Relaxed structures from a DFT study of a free-standing 1.91 nm diameter [110] nanowire of CoAl (Pm-3m); 102 atoms per repeat

They can include metastable forms, forms that only their symmetry keeps from distorting, and reference structures, such as a clean host or a free molecule. Many lattices were held, and may come from another functional.

A wire (51 Al and 51 Co atoms), relaxed in PBEsol:
102
Lattice="3.9926 0 0 0 29.8 0 0 -14.9 25.8076" pbc="T F F"
Co 1.996 5.688 3.876
Co 0 7.45 3.936
Co 1.996 9.212 3.876
Al 1.996 3.521 5.129
Al 0 5.4 5.139
Al 0 9.5 5.139
Al 1.996 11.379 5.129
Al 1.996 7.45 5.291
Co 0 3.43 6.56
Co 1.996 5.458 6.61
Co 0 7.45 6.639
Co 1.996 9.442 6.61
Co 0 11.47 6.56
Co 1.996 1.629 6.656
Co 1.996 13.271 6.656
Al 0 1.457 7.948
Al 0 13.443 7.948
Al 1.996 3.49 8.008
Al 0 5.435 7.974
Al 1.996 7.45 8.008
Al 0 9.465 7.974
Al 1.996 11.41 8.008
Al 1.996 -0.432 8.107
Al 1.996 15.332 8.107
Co 1.996 1.534 9.434
Co 0 3.489 9.42
Co 1.996 5.473 9.402
Co 0 7.45 9.401
Co 1.996 9.427 9.402
Co 0 11.411 9.42
Co 1.996 13.366 9.434
Co 0 -0.396 9.475
Co 0 15.296 9.475
Al 1.996 -0.638 10.842
Al 0 1.514 10.814
Al 1.996 3.49 10.815
Al 0 5.469 10.799
Al 1.996 7.45 10.805
Al 0 9.431 10.799
Al 1.996 11.41 10.815
Al 0 13.386 10.814
Al 1.996 15.538 10.842
Co 0 -0.416 12.197
Co 1.996 1.511 12.195
Co 0 3.51 12.216
Co 1.996 5.48 12.212
Co 0 7.45 12.211
Co 1.996 9.42 12.212
Co 0 11.39 12.216
Co 1.996 13.389 12.195
Co 0 15.316 12.197
Al 1.996 -0.626 13.576
Al 0 1.499 13.582
Al 1.996 3.478 13.608
Al 0 5.474 13.616
Al 1.996 7.45 13.623
Al 0 9.426 13.616
Al 1.996 11.422 13.608
Al 0 13.401 13.582
Al 1.996 15.526 13.576
Co 0 -0.415 14.954
Co 1.996 1.503 14.957
Co 0 3.502 15.002
Co 1.996 5.468 15.023
Co 0 7.45 15.027
Co 1.996 9.432 15.023
Co 0 11.398 15.002
Co 1.996 13.397 14.957
Co 0 15.315 14.954
Al 1.996 -0.623 16.349
Al 1.996 15.523 16.349
Al 0 1.522 16.359
Al 1.996 3.444 16.433
Al 0 5.455 16.427
Al 1.996 7.45 16.436
Al 0 9.445 16.427
Al 1.996 11.456 16.433
Al 0 13.378 16.359
Co 0 -0.343 17.642
Co 0 15.243 17.642
Co 1.996 1.42 17.781
Co 0 3.476 17.81
Co 1.996 5.454 17.829
Co 0 7.45 17.83
Co 1.996 9.446 17.829
Co 0 11.424 17.81
Co 1.996 13.48 17.781
Al 0 1.45 19.179
Al 0 5.456 19.21
Al 1.996 7.45 19.235
Al 0 9.444 19.21
Al 0 13.45 19.179
Al 1.996 3.38 19.282
Al 1.996 11.52 19.282
Co 0 3.533 20.513
Co 0 11.367 20.513
Co 1.996 5.439 20.674
Co 0 7.45 20.673
Co 1.996 9.461 20.674
Al 0 5.381 21.935
Al 1.996 7.45 21.931
Al 0 9.519 21.935

A wire (51 Al and 51 Co atoms, net moment 2 μB), relaxed in PBEsol:
102
Lattice="3.9926 0 0 0 29.8 0 0 -14.9 25.8076" pbc="T F F"
Co 1.996 5.738 3.783
Co 1.996 9.161 3.782
Co 0 7.451 3.856
Al 1.996 3.537 5.127
Al 0 5.419 5.137
Al 0 9.481 5.137
Al 1.996 11.363 5.127
Al 1.996 7.45 5.29
Co 1.996 1.638 6.636
Co 0 3.443 6.56
Co 1.996 5.461 6.611
Co 0 7.45 6.643
Co 1.996 9.439 6.611
Co 0 11.458 6.56
Co 1.996 13.264 6.637
Al 0 1.456 7.953
Al 1.996 3.494 8.013
Al 0 5.438 7.982
Al 1.996 7.45 8.018
Al 0 9.462 7.982
Al 1.996 11.406 8.013
Al 0 13.442 7.954
Al 1.996 -0.438 8.114
Al 1.996 15.341 8.116
Co 1.996 1.531 9.436
Co 0 3.485 9.422
Co 1.996 5.473 9.416
Co 0 7.45 9.414
Co 1.996 9.426 9.416
Co 0 11.414 9.423
Co 1.996 13.369 9.436
Co 0 -0.398 9.476
Co 0 15.298 9.475
Al 0 1.509 10.818
Al 1.996 3.487 10.821
Al 0 5.467 10.807
Al 1.996 7.45 10.815
Al 0 9.432 10.807
Al 1.996 11.412 10.821
Al 0 13.39 10.818
Al 1.996 -0.641 10.852
Al 1.996 15.539 10.852
Co 0 -0.419 12.207
Co 1.996 1.508 12.2
Co 0 3.507 12.219
Co 1.996 5.478 12.22
Co 0 7.45 12.219
Co 1.996 9.422 12.221
Co 0 11.393 12.219
Co 1.996 13.393 12.2
Co 0 15.318 12.208
Al 1.996 -0.643 13.583
Al 0 1.499 13.585
Al 1.996 3.478 13.611
Al 0 5.474 13.62
Al 1.996 7.45 13.629
Al 0 9.426 13.621
Al 1.996 11.421 13.611
Al 0 13.4 13.585
Al 1.996 15.545 13.582
Co 0 -0.42 14.956
Co 1.996 1.505 14.96
Co 0 3.505 15.004
Co 1.996 5.468 15.029
Co 0 7.45 15.033
Co 1.996 9.432 15.029
Co 0 11.395 15.003
Co 1.996 13.395 14.96
Co 0 15.32 14.955
Al 1.996 -0.626 16.33
Al 1.996 15.528 16.329
Al 0 1.524 16.351
Al 1.996 3.44 16.436
Al 0 5.453 16.431
Al 1.996 7.45 16.44
Al 0 9.447 16.431
Al 1.996 11.46 16.436
Al 0 13.375 16.35
Co 0 -0.367 17.636
Co 0 15.264 17.635
Co 1.996 1.404 17.778
Co 0 3.47 17.814
Co 1.996 5.451 17.832
Co 0 7.45 17.834
Co 1.996 9.449 17.832
Co 0 11.429 17.814
Co 1.996 13.498 17.777
Al 0 1.454 19.184
Al 0 5.453 19.212
Al 1.996 7.45 19.236
Al 0 9.447 19.212
Al 0 13.446 19.185
Al 1.996 3.372 19.288
Al 1.996 11.528 19.287
Co 0 3.531 20.518
Co 0 11.369 20.518
Co 1.996 5.441 20.676
Co 0 7.45 20.673
Co 1.996 9.459 20.676
Al 0 5.385 21.934
Al 1.996 7.45 21.931
Al 0 9.516 21.935
